{"formula": "CuInSnSe4", "sg": "I-4", "case": "temperature: 300", "xc": "Boltzmann equation in PET-MAD, on a structure that the potential relaxed and DFT didn't", "relative coherence contribution to the lattice thermal conductivity at 300 K (BTE, machine-learned potential) [%]": 1.10, "relative contribution of four-phonon processes to the scattering of heat-carrying modes at 300 K, from the Boltzmann transport equation with a machine-learned potential [%]": 14.3, "mean free path above which phonons carry half of the heat at 300 K (Boltzmann transport, machine-learned potential) [nm]": 80.1, "κ_ph(300 K) along a from Boltzmann transport with a machine-learned force field [W m-1 K-1]": 3.87, "κ_lat along the b axis at 300 K from the phonon Boltzmann equation with a machine-learned potential [W m-1 K-1]": 3.87, "c-axis κ_lat at 300 K from Boltzmann transport with a machine-learned force field [W m-1 K-1]": 5.75}
{"formula": "Sc2HfO5", "sg": "Cmcm", "xc": "r²SCAN", "V/N [Å^3/atom]": 13.4}
{"formula": "monoclinic Sr2CdWO6", "xc": "r2SCAN with the gap of HSE06, with independent particles", "highest principal refractive index n_max (λ → ∞)": 2.06, "E_0 (Wemple-DiDomenico model) [eV]": 8.3}
{"formula": "CuTaO3", "sg": "C2/m", "case": "temperature: 300, bands: hse06, carriers: electrons, doping: 19", "xc": "perturbation theory (r2SCAN+U)", "high-frequency dielectric constant used as input to AMSET": 4.6}
{"formula": "γ-Na2BeF4", "xc": "HSE", "calculated smallest valence-to-conduction band separation at the same k-point [eV]": 9.23}
{"formula": "half-Heusler MnCoSb", "sg": "F-43m", "case": "(210) surface", "xc": "r²SCAN", "surface energy [J/m2]": 1.50}
{"formula": "Hf4S", "sg": "P2/c", "xc": "r2SCAN, intrinsic part, bands filled at 300 K", "r2SCAN spin Hall conductivity with spin polarization parallel to the spin current [ħ/e S/cm]": 84, "spin Hall conductivity σ_SH from the r2SCAN meta-GGA [ħ/e S/cm]": -116}
{"formula": "LiSr3In", "sg": "Cmcm", "xc": "r2SCAN+rVV10", "V/N [Å^3/atom]": 38.2}
{"formula": "TaGe", "sg": "Pnma", "xc": "r²SCAN", "bulk elastic modulus [GPa]": 182}
{"formula": "chalcopyrite CuBSe2", "case": "gap: HSE06, wavelength: 589, thickness: 500", "xc": "r2SCAN+rVV10", "calculated Kane parameter E_p for the transition across the lowest direct bandgap [eV]": 0.00}
{"formula": "CaPt3B", "sg": "P4mm", "xc": "r²SCAN", "remark": "with spin-orbit coupling", "ΔE vs. competing phases [meV atom⁻¹]": 50}
{"formula": "chalcopyrite CuAlSe2", "xc": "HSE", "phonon thermal conductivity along a at 300 K from the BTE with HSE06 force constants [W m-1 K-1]": 5.18, "HSE06-BTE κ_l ∥ b at 300 K [W m-1 K-1]": 5.18, "lattice part of the thermal conductivity parallel to c at 300 K (Boltzmann transport theory, HSE06 hybrid DFT) [W m-1 K-1]": 5.82, "MFP below which phonons contribute 50% of κ_lat at 300 K (HSE06, BTE) [nm]": 146.2, "isotopically pure mean κ_L at 300 K (HSE06, BTE) [W m-1 K-1]": 5.43, "relative contribution of four-phonon processes to the scattering of heat-carrying modes at 300 K, from the Boltzmann transport equation with HSE06 [%]": 15.1}
{"formula": "BiAlTeCl4", "sg": "I-4", "xc": "G0W0 from r2SCAN (with r2SCAN's spin-orbit coupling added)", "calculated spin-orbit-corrected G0W0 minimum direct gap [eV]": 2.33, "calculated E_g,dir − E_g (G0W0+SOC) [eV]": 0.02}
{"formula": "WOI2Br", "sg": "C2/m", "xc": "HSE", "calculated smallest valence-to-conduction band separation at the same k-point [eV]": 1.27, "crystal density [g/cm³]": 5.29, "ΔE vs. competing phases [meV atom⁻¹]": 8}
{"formula": "HfTa3Si2", "sg": "Fmm2", "xc": "r²SCAN", "ratio of the two largest principal plasma energies (smaller/larger)": 0.66, "flat-surface solar absorptance [%]": 45, "light transmittance τ_v of a layer of thickness 200 nm under daylight illumination [%]": 0.00, "plasmonic FOM (−Re ε/Im ε) at 555 nm": 0.00, "R(555 nm) [%]": 51, "555 nm reflectivity contrast between light polarizations [points]": 8}
{"formula": "Co2O3", "sg": "Pbcn", "xc": "r²SCAN", "V/N [Å^3/atom]": 8.2}
{"formula": "Ti4Al5", "sg": "I4/mmm", "xc": "linear response in r2SCAN", "electron-phonon coupling constant λ": 0.55}
{"formula": "(0001)-oriented PbAs2O6 surface", "sg": "P-31m", "xc": "r²SCAN", "surface energy [J/m2]": 0.46}
{"formula": "pirquitasite (Ag2ZnSnS4)", "sg": "I-4", "xc": "Boltzmann equation in the hybrid HSE06", "κ_C/(κ_P + κ_C) at 300 K (phonon BTE, HSE06) [%]": 6.77, "ratio of κ_L along the most conductive direction to that along the least conductive at 300 K (Boltzmann transport, HSE06)": 1.10, "lattice contribution to the thermal conductivity at 300 K, minimized over direction (Boltzmann equation, HSE06 hybrid functional) [W m-1 K-1]": 1.38, "average phonon linewidth as a percentage of frequency at 300 K from a BTE calculation at the HSE06 level [%]": 3.36, "Tr(κ_ph)/3 at 300 K at the HSE06 level [W m-1 K-1]": 1.47}
{"formula": "Fe6RhGe", "sg": "P4/mmm", "xc": "r2SCAN, from the optical spectrum", "plasma frequency of the conduction electrons [eV]": 5.04}
{"formula": "sudburyite (PdSb)", "sg": "P63/mmc", "case": "(11-20) surface", "xc": "r²SCAN", "surface energy [J/m2]": 0.78}
{"formula": "Ba3Ga4O9", "sg": "P-1", "case": "element: O, site: O4", "xc": "BSE on r2SCAN", "energy of the first O K-edge peak below the conduction band minimum (BSE) [eV]": -0.6, "O K-edge linear dichroism [Mb]": 1.66}
{"formula": "DyTh3Pd12", "sg": "P4/mmm", "xc": "r²SCAN", "smallest eigenvalue of the plasma frequency tensor [eV]": 3.38, "ratio of the two largest principal plasma energies (smaller/larger)": 1, "flat-surface solar absorptance [%]": 52, "light transmittance τ_v of a layer of thickness 10 nm under daylight illumination [%]": 18, "plasmonic FOM (−Re ε/Im ε) at 633 nm": 0.00, "R(633 nm) [%]": 50}
{"formula": "YSc2O4", "sg": "Pm", "xc": "r²SCAN", "maximum atomic magnetic moment μ_max [Bohr magnetons]": 0.21, "magnetic polarization J [T]": 0.02, "modulus of the electron spin polarization P(E_F) [%]": 13}
{"formula": "CdAlSbSe", "sg": "R3m", "case": "temperature: 600, bands: hse06, doping: 19", "xc": "Boltzmann transport with scattering in proportion to the density of states (r2SCAN's bands fitted to HSE06's, with spin-orbit coupling)", "thermopower at n = 10¹⁹ cm⁻³ and T = 600 K with a scattering rate proportional to the density of states [uV/K]": -102, "thermopower at 600 K for 10¹⁹ cm⁻³ hole doping with a scattering rate proportional to the density of states [uV/K]": 199}
{"formula": "Sr3AlN3", "sg": "P63/m", "xc": "r²SCAN", "frequency of the lowest-lying optical mode [1/cm]": 100, "width of the range with a negative dielectric constant within the 770–1250 cm⁻¹ window [1/cm]": 0}
{"formula": "Ca2BiF", "sg": "P4/nmm", "xc": "BSE on r2SCAN", "F K-edge linear dichroism [Mb]": 1.17, "energy of the first F K-edge peak below the conduction band minimum (BSE) [eV]": -0.4}
{"formula": "Cs2SnF6", "sg": "P-3m1", "xc": "HSE", "calculated band gap [eV]": 8.01}
{"formula": "CdGa4As4Se", "sg": "R3m", "xc": "r2SCAN's bands fitted to HSE06's (with spin-orbit coupling)", "E_CBM − E_VBM of the bands used (HSE06+SOC) [eV]": 1.04}
{"formula": "Pd3Zn4", "sg": "R-3", "xc": "r²SCAN", "formation energy [eV atom⁻¹]": -0.51}
{"formula": "Gd2Mo4O15", "sg": "P-1", "xc": "HSE", "calculated smallest valence-to-conduction band separation at the same k-point [eV]": 3.84}
{"formula": "BaAg2SnS4", "sg": "I222", "xc": "HSE", "highest zone-centre vibrational wavenumber from HSE06, excluding the LO shift [1/cm]": 354, "integrated molar absorption coefficient of the strongest IR line at the HSE06 level [km/mol per formula unit]": 288, "HSE06 total integrated infrared absorption intensity per unit volume [km/mol per Å³]": 9.50, "HSE06-calculated ratio of the strongest infrared line's strength to the summed strength of all lines [%]": 15}